Computed values

According to ωB97X-D3(BJ), gaseous SiH2(SiMe3)⁺ (singlet, cation of: dihydrido(trimethylsilyl)silicon) has a Hirshfeld charge on the central silicon of 0.61 e, a q_Hirshfeld of each terminal H on the central Si of -0.01 e and a Hirshfeld charge on the trimethylsilyl ligand of 0.41 e.

At the ωB97X-D3(BJ) level, gaseous Si3H8⁺ (doublet, cation of: trisilane) shows a Hirshfeld charge on the central silicon of 0.35 e, a q_Hirshfeld of each terminal H on the central Si of -0.01 e, a Hirshfeld charge on each silyl ligand of 0.33 e, a Hirshfeld spin population on the central Si atom of 0.42, a Hirshfeld spin population ρ_spin of each single-atom H substituent on the central Si of 0.01 and a Hirshfeld spin population on each silyl ligand of 0.28.